Computed values

crystal, symmetry, system, functional, remark, result, lab value
CsZnPO4, Pna21, -, HSE06 hybrid DFT, -, theoretical smallest direct gap 5.88 eV; density 4.06 g cm⁻³; energy above the lowest-energy combination of other phases -68 meV per atom, -
Cs2PdSn6, P-62m, -, r²SCAN+rVV10, -, "charge-current spin polarization Pj (majority spin positive) 0.0 %; vF (rms) 3.92 10⁵ m/s; min. plasma freq. over all directions 1.00 eV; ρλ 30.2 10⁻¹⁶ Ω m²; ρλ figure of merit along the optimum axis 12.8 10⁻¹⁶ Ω m²; resistivity × electron MFP, worst axis 94.9 10⁻¹⁶ Ω m²", -
chalcopyrite zinc germanium phosphide, I-42d, -, r2SCAN meta-GGA, -, optical dielectric constant 10.57; lowest optical phonon frequency at Γ 102 1/cm; highest Γ-point phonon frequency including LO–TO splitting 401 1/cm, electronic permittivity = 10.07 (chalcopyrite)
copper monotelluride (CuTe), R-3m, -, r²SCAN+rVV10, -, N(EF) 0.58 per eV per atom, -
niobium oxyphosphate (NbPO5), P1, -, HSE06 hybrid DFT, -, theoretical smallest direct gap 3.46 eV, -
BaO4H2, Pccn, -, r2SCAN meta-GGA, -, static εr 9.2, -
barium hexafluorotitanate (BaTiF6), R-3m, -, HSE06 hybrid DFT, -, theoretical band-gap energy 6.71 eV, -
NbSbO4, Pna21, temperature: 300, Boltzmann equation in r²SCAN, -, "Tr(κL)/3 (r2SCAN, T = 300 K) 1.93 W/m·K; lattice contribution to the thermal conductivity along the least conducting axis at 300 K, calculated by solving the BTE with the r²SCAN functional 1.53 W/m·K; lattice thermal conductivity anisotropy ratio κ_max/κ_min at 300 K (BTE, r2SCAN) 1.60; mean relative phonon linewidth at 300 K (r2SCAN) 3.4 %; coherence fraction κC/(κP + κC) at 300 K from r2SCAN BTE calculations 30 %", -
aluminum antimonide (AlSb), -, carriers: holes, "PBEsol, with the gap widened to HSE06's", -, ion-clamped dielectric constant (Eg increased to the HSE06 value) 10.6; static permittivity εs (HSE06-corrected band gap) 11.9, -
antimony phosphate (SbPO4), P21/m, -, r²SCAN+rVV10, -, density 4.46 g cm⁻³; energy above the lowest-energy combination of other phases -73 meV per atom; cohesive energy per atom 5.02 eV per atom, density = 4.45 g/cm³ (X-ray density)
Li2LaPd, Cmcm, -, r2SCAN meta-GGA, -, atomic volume 22.1 Å^3/atom, -
Al2Pb5Te8, P-3m1, element: Te, "r²SCAN, with a core hole", -, site-averaged tellurium 3d5/2 XPS binding energy calculated with a core hole 572.50 eV; largest Te 3d5/2 core-level shift between any two sites 1.45 eV, -
Sr2K3As3, I4cm, -, r²SCAN+rVV10, -, net magnetization 0.00 μB per atom, -
NiAl3Ge, R-3m, -, r2SCAN meta-GGA, -, formation energy -0.04 eV per atom, -
Rb2Pd2PbSn, Pm, -, r2SCAN meta-GGA, -, ρ(300 K) 87.7 μΩ-cm, -
tantalum oxytriiodide (TaOI3), C2/m, -, r²SCAN+rVV10, -, minimum optical vibrational frequency 31 1/cm; highest Γ-point phonon frequency including LO–TO splitting 669 1/cm, -
PtKP, P213, -, r2SCAN meta-GGA, -, density 6.54 g cm⁻³; energy above the lowest-energy combination of other phases -84 meV per atom; cohesive energy per atom 4.06 eV per atom; N(EF) 0.19 per eV per atom, -
α-strontium uranate, -, temperature: 600, DFT (PBEsol), -, "κL in the highest-conductivity direction (BTE, PBEsol, 600 K) 4.37 W/m·K; smallest principal value of the PBEsol BTE lattice thermal conductivity tensor at 600 K 4.07 W/m·K; PBEsol-BTE phonon thermal conductivity anisotropy factor (maximum/minimum) at T = 600 K 1.07; orientation-averaged κph at 600 K with all elements monoisotopic, from PBEsol Boltzmann transport 4.27 W/m·K; average fractional linewidth Γ/ω at T = 600 K from the phonon BTE with PBEsol force constants 4.2 %; phonon mean free path at 50% cumulative lattice thermal conductivity at 600 K (BTE, PBEsol) 9.2 nm", -
Ge3SiAs4Se4, Pnn2, -, r²SCAN+rVV10, -, lowest optical phonon frequency at Γ 25 1/cm; highest Γ-point phonon frequency including LO–TO splitting 441 1/cm, -
SnBrF, Aem2, -, r²SCAN+rVV10, -, theoretical band-gap energy 2.68 eV, -
Sn2TeI2, P-3m1, -, r2SCAN meta-GGA, -, density 5.27 g cm⁻³; energy above the lowest-energy combination of other phases 13 meV per atom; cohesive energy per atom 2.67 eV per atom, -
Nb2AgRbO6, R3m, -, r2SCAN meta-GGA, without LO-TO splitting, highest optical phonon frequency at Γ 895 1/cm, -
L10 MnIr, P4/mmm, -, r2SCAN meta-GGA, -, attenuation length at a wavelength of 30.4 nm from time-dependent DFT 17.6 nm; attenuation length at a wavelength of 58.4 nm from time-dependent DFT 4.4 nm; reflectivity at 30.4 nm (TDDFT) 1.19 %; reflectivity at 58.4 nm (TDDFT) 27.6 %, -
Hf2Ge2Te5Se, Cm, -, r2SCAN meta-GGA, -, electronic contribution to the dielectric constant from r2SCAN 13.23, -
Bi3PdRh3Li2, P63/mcm, -, r²SCAN+rVV10, -, net magnetization 0.00 μB per atom, -
cadmium silicon phosphide (CdSiP2), Pca21, -, r²SCAN+rVV10, -, atomic volume 21.1 Å^3/atom, -
TaOCl3, Immm, -, r²SCAN+rVV10, -, atomic volume 23.7 Å^3/atom, -
PtIrRa4, R-3m, -, r2SCAN meta-GGA, -, density 7.51 g cm⁻³; cohesive energy per atom 3.44 eV per atom; N(EF) 0.506 per eV per atom, -
Al(HF2)F2, Cccm, -, r2SCAN meta-GGA, -, optical dielectric constant 1.87; lowest optical phonon frequency at Γ -51 1/cm; highest Γ-point phonon frequency including LO–TO splitting 1890 1/cm, -
Al2TiSi, I4/mmm, -, r2SCAN meta-GGA, -, net magnetization 0.00 μB per atom, -
MgTiF6, R-3, -, r²SCAN with independent particles and HSE06's gap, -, ion-clamped dielectric constant within the independent-particle approximation (IPA) 2.25; νd 49.2; polarization anisotropy of the absorption onset 0.00 eV; linear absorption coefficient at a wavelength of 589 nm 0.00 per μm, -
Bi2LaLi, P4/nmm, -, r2SCAN meta-GGA, -, formation energy -0.89 eV per atom, -